{"compound": "H-decorated O vacancy near the interface of amorphous Al2O3 on amorphous InGaZnO4", "system": "0.4 Å deep in a-Al2O3, measured from interface 2", "method": "DFT (r2SCAN)", "remark": "one site in one model; shallow levels aren't counted; the passivant doesn't stay bonded at the defect; includes a wider rearrangement of the stack", "stable charge state across the a-InGaZnO4 band gap [e]": 3}
{"compound": "tungsten on gallium's site with extra fluorine near the interface of amorphous SiO2 on amorphous InGaZnO4, model 2", "system": "6.8 Å deep in a-InGaZnO4, measured from interface 1", "method": "DFT (r2SCAN)", "remark": "one site in one model; shallow levels aren't counted; includes a wider rearrangement of the stack", "stable charge state across the a-InGaZnO4 band gap [e]": 2}
{"compound": "interstitial H near the interface of amorphous HfO2 on amorphous InGaZnO4", "system": "0.5 Å into the amorphous HfO2 from interface 1, bonded to 1 O at charge +1, bonded to 1 In + 1 Zn at charge -1", "method": "TASK", "remark": "one site in one model; shallow levels aren't counted", "stable charge state across the a-InGaZnO4 band gap [e]": 1}